DFT results

When the (0001) Fe2Al surface [P-3m1, #164] (12.7 Å film) is calculated with v2-sregTM, the density of states within about 0.2 eV of the Fermi level is 0.576 states/eV per atom, the spin polarisation near the Fermi level is -14.42 % and the largest spin moment on one atom is 2.358 μB.
We ran r2SCAN on the (110) MgTaNi2 surface [P4/mmm, #123] (8.7 Å film) and found that its work function is 4.2 eV.
When the (110) Sc5RhIn4 surface [P4/mmm, #123] (8.9 Å film) is calculated with r2SCAN, the mean distance to the nearest neighbour is 2.976 Å, the distance between the film's outermost nuclei is 6.959 Å and the shortest distance between two atoms is 2.572 Å.
We ran r2SCAN on the (001) surface of Zr2AuC [Cmcm] (4.7 Å film) and found that its work function is 3.6 eV.
We ran r2SCAN+D3(BJ) on a 2D form of Hf2Zr3Se7Te3 [Cm, #8] (2 layers) and found that its ionization energy is 5.1 eV.
We ran r2SCAN on the (100) HfW2TiO8 surface [Imm2, #44] (10.1 Å film) and found that its mean distance to the nearest neighbour is 1.928 Å, its distance between the film's outermost nuclei is 9.401 Å and its shortest distance between two atoms is 1.796 Å.
We ran r2SCAN on NbPd6Cu [P4/mmm, #123] and found that its density of states within about 0.4 eV of the Fermi level is 0.703 states/eV per atom.
When a neutral Fe vacancy (site 2 of 2) in Sr2LaFe3O9 [P-3m1] (45-atom cell, from the pure elements) is calculated with r2SCAN+rVV10, the formation energy is 4.5 eV.
We ran PBEsol+D3 on Cu3AgCd2Ge2S4Se4 [C2] (remark: doubtful: it includes the strain energy of another functional's geometry) and found that its energy of mixing from Cu2CdGeS2Se2 and Ag2CdGeS2Se2 in the Fmm2 structure is -0.970 meV/atom.
We ran r2SCAN on the (110) Hf3TaNi2 surface [Fmm2, #42] (6.6 Å film) and found that its surface energy is 2.3 J/m2.
We ran PBEsol on In substituting for Ge (site 5 of 8) in Sn3Ge8Si3 [Cm] (1 in 16) (remark: doubtful: it relaxed to a cell whose proportions differ from the given one's by over 8%) and found that its density of states within about 0.4 eV of the Fermi level is 0.145 states/eV per atom.
When arsenic-site selenium (Se_As) in Ca3AsClBr2 [P4/mmm, #123] (1 in 4) is calculated with r2SCAN+rVV10, the substitution energy is -0.3 eV.
We ran RS-DDH+SOC on alpha-Zn3P2 [P4_2/nmc, #137] and found that its theoretical widest gap near the Fermi level is 0.929 eV and its theoretical gap between filled and empty levels is 0.929 eV. As measured, it has a band gap of 1.5 eV (tetragonal, direct).
We ran optB86b-vdW on In substituting for Ga (3-fold site) in Sr6Ga5N [R-3c] (1 in 10) and found that its density of states within about 0.4 eV of the Fermi level is 0.426 states/eV per atom.
We ran HSE06 on a neutral Li-on-Zn antisite (3-fold site) in LiZnBO3 [P-1] (48-atom cell) (remark: doubtful: the run may have ended in a false, metastable or unconverged electronic or spin state) and found that its theoretical widest gap near the Fermi level is 5.553 eV and its theoretical gap between filled and empty levels is 0.000 eV.
We ran r2SCAN on a neutral ruthenium-on-iridium antisite defect (Ru_Ir) (site 3 of 3) in RuIr3 [C2/m, #12] (32-atom cell, Ir-rich) and found that its formation energy is 0.1 eV.